Simulation summary

Formula & Theory & Remark & Surface reaction energy ΔE, each adsorbate in its own cell [eV] \\
\hline
BHOC(CH3)(CHC(CH3)(O))* → BOC(CH3)(CHC(CH3)(O))* + H* on Ir(100) & RPBE//rev-vdW-DF2 & not checked against measurements & -1.06 \\